compound, symmetry, system, functional, remark, result
1T-TiSe2, P-3m1, +1% biaxial strain in the (0001) plane, r2SCAN, -, N(E) within ~0.2 eV of EF 0.228 states/eV per atom; average band velocity magnitude at EF 3.677 10⁵ m/s
V3TiO8, #8, -3.6% (001) biaxial strain, WC, -, magnetization M 0.25 μB per atom
Al2B3N5, #8, -3% (001) biaxial strain, PET-OMat-S (machine-learned potential), -, V/N 8.4 A^3/atom
HfVO4, Pmn21, -, PBE, doubtful: it includes the strain energy of another functional's geometry, energy relative to the I-4m2 phase -7.45 meV per atom
Al2InScN4, #82, -1.2% uniaxial deformation along [001], PBEsol, -, avg. transverse strain εT 0.467 %
GaAl3N4, #221, pressure: 6 GPa, PBEsol, -, V/N 8.4 A^3/atom
FeBi2ScO6, #146, +1% (0001) biaxial strain, PET-OMat-S (machine-learned potential), not the ground state, V/N 13.6 A^3/atom
SbVTe4, -, "sheet, +1.5% uniaxial strain in its plane, at right angles to a shortest lattice vector", PBEsol, -, N(E) within ~0.2 eV of EF 0.513 states/eV per atom; DOS spin polarization near EF 37.67 %; maximum spin magnetic moment on a single atom 1.190 μB
Rh2S3, R-3c, -, PBE, without LO-TO splitting, highest phonon wavenumber at q = 0 (without LO–TO splitting) 409 1/cm
Al2PSb, #115, -, PBEsol, -, lattice constant a 4.100 angstrom; cell length c 5.817 angstrom; D_calc 3.510 g cm⁻³; mean NN distance 2.470 angstrom
ZrSiTe, #129, -, PBE+D3(BJ), without LO-TO splitting, highest phonon wavenumber at q = 0 (without LO–TO splitting) 341 1/cm
Al2AsBi, #160, same cell size and shape as Al2SbBi, PBEsol, doubtful, N(E) within ~0.2 eV of EF 0.039 states/eV per atom
GaInNAs, #156, +2.4% uniaxial deformation along [1-100], PBEsol, -, calculated electronic band gap 0.00 eV
Gd2AgGe2, #127, -, r2SCAN, -, magnetization M 2.90 μB per atom
ZnMg3Si2O8, #166, "+2.4% (0001) biaxial strain, out-of-plane dimension fixed", PBEsol, -, conduction-band effective mass 0.32 m_0
MoW2NbSe8, #156, "-3.6% (0001) biaxial strain, out-of-plane dimension fixed", PBE+D3(BJ), -, mean NN distance 2.526 angstrom; shortest bond length from Mo to its first coordination sphere 2.510 angstrom; maximum distance from Mo to its first-shell neighbors 2.510 angstrom